Simulation summary

compound	space group	case	theory	remark	result
the reaction OCH(O)NCHO* → OCHNCHO* + O* on Cu(111)	-	-	RPBE//rev-vdW-DF2	-	transition-state energy relative to the adsorbed reactant 0.34 eV
In-Ga-O in the amorphous phase (In:Ga at. ratio 1:2)	-	O atom (bonded to 1 In and 3 Ga; 3.16 Å from the defect) at an O vacancy (charge 0; the missing O was bonded to 1 In and 2 Ga; nearest metals Ga at 1.6 Å, Ga at 1.7 Å, In at 2.2 Å, In at 3.3 Å and Ga at 3.5 Å)	DFT (r2SCAN)	not checked against measurements; a learned potential made the glass; with the core hole its sign may differ	initial-state O 1s core-level binding energy shift relative to the O average in the defect-free film 0.15 eV; initial-state O 1s core-level binding energy shift relative to the same atom in the defect-free structure 0.13 eV
(10$\bar{1}$0) slab in vacuum with 6 cation layers cleaved from bulk wurtzite GaN (space group P6_3mc)	-	2×1 cell, with 2 HCl taken up on each face per 33 Å² cell	r²SCAN+rVV10	not checked against measurements	layer-averaged bond length for cation layer 1 (layer 1 outermost, both faces averaged) 1.980 angstrom; layer-averaged bond length for cation layer 2 (layer 1 outermost, both faces averaged) 1.948 angstrom; layer-averaged bond length for cation layer 3 (layer 1 outermost, both faces averaged) 1.948 angstrom
AlN	-	Ca$_{Al}$, in its lowest form at each charge	DFT (r2SCAN)	not checked against measurements	algebraically smallest eigenvalue of P$_{ij}$, the elastic dipole tensor, in the -1 charge state with E$_F$ at the valence-band edge (positive if the crystal expands) 7.6 eV; intermediate principal value of the elastic dipole tensor (positive = expansive) for charge state -1, Fermi level at the VBM 21.8 eV; largest principal value of the elastic dipole tensor in charge state -1 with the Fermi level at the VBM (positive for lattice expansion) 21.8 eV
amorphous multicomponent oxide with In, Ga and Zn cations in a mole ratio of 3:1:1	-	In atom (neighbours O at 2.07, 2.10, 2.10, 2.14 and 2.43 Å; nearest metal Ga at 3.38 Å; 2.8 Å from the defect) at interstitial H (charge +1; as a hydroxyl; nearest metals In at 2.5 Å, In at 2.8 Å, In at 2.9 Å, In at 3.1 Å and In at 3.1 Å)	DFT (r2SCAN)	not checked against measurements; a learned potential made the glass; without the cell's charged background, about 0.2 eV higher per unit of positive charge; with the core hole its sign may differ	initial-state In 1s core-level binding energy shift relative to the In average in the defect-free film 0.54 eV; initial-state In 1s core-level binding energy shift relative to the same atom in the defect-free structure 0.48 eV
appearance of O⁺ from gaseous AsO$_2$Cl under electron impact (co-products: AsOCl + 2 e⁻)	-	-	CCSD(T)//ωB97X-D3(BJ)	not checked against measurements	thermochemical onset at 0 K 16.40 eV
amorphous phase of InGaZnO$_4$ (270 K/ps quench)	-	Ga atom (bonded to 4 O; 3.22 Å from the defect) at an O vacancy (charge +2; the missing O was bonded to 2 In and 1 Ga; nearest metals In at 2.6 Å, In at 2.6 Å, Zn at 2.8 Å, In at 2.9 Å and Ga at 3.1 Å)	DFT (r2SCAN)	such values missed their lab check; a learned potential made the glass; the sign means little, as η is near 1	⁷¹Ga quadrupole coupling constant (C_Q) -23.6 MHz; EFG asymmetry parameter η 0.99
SiH$_4$(ads) → SiH$_3$(ads) + H(ads) on tetragonal MoSi$_2$(112) (Si termination, Si precoverage 16.9 nm⁻²)	-	1.24 nm² cell	harmonic transition-state theory on RPBE//rev-vdW-DF2	the layer has a lower arrangement that the search missed; the surface itself rearranges; counts from the reactant's rearranged layer	log10 of the probability of reaction per surface impingement from the gas at 300 °C -7.3
bare W(110)	-	reaction [C4H7O]* + Mo(PhEt)2 → [C4H7O]Mo(PhEt)* + PhEt (Mo(PhEt)2 = bis(ethylbenzene)molybdenum) at a full inhibitor layer of butanal (bound by butanal → C4H7O* + ½ H2; 4.0 per nm²), 1.48 nm² cell, gas at 10 Pa	transition-state theory on rev-vdW-DF2//r²SCAN+rVV10	not checked against measurements; a structure isn't fully relaxed; from a constrained structure, not a true saddle; with estimated vibrations	common logarithm of the forward reaction rate coefficient (per second, from the adsorbed state) at 250 °C -6.2
bond scission in adsorbed SiBrCl yielding SiBr* + Cl* on the Si/Ti-terminated (131) plane of the C54 polymorph of TiSi$_2$ (Miller indices for a < b < c)	-	-	harmonic transition-state theory on optB88-vdW//rev-vdW-DF2	the same calculation in rev-vdW-DF2 missed its lab check on barriers	log10 k$_{fwd}$ (s⁻¹) at 200 °C 12.3; log10 k$_{fwd}$ (s⁻¹) at 300 °C 12.3; log10 k$_{fwd}$ (s⁻¹) at 400 °C 12.3
2H-MoS$_2$	-	Ca$_{Mo}$	DD-RSH-CAM	this charge state isn't settled	closest calcium–sulfur distance, charge state -4 2.57 angstrom; off-centre displacement of the Ca atom at charge -4 0.02 angstrom
Li2AuBi	F-43m	r2SCAN structure	LAK + Boltzmann transport with a constant mean free path	the same calculation in r2SCAN missed its lab check; the lattice has imaginary phonons at 295 K in one or more functionals	apparent carrier density 1/(e·abs(⟨R$_H$⟩)) at 295 K 0.730 ×10²² cm⁻³; Hall mobility per nm of mean free path at 295 K 2.13 cm² V⁻¹ s⁻¹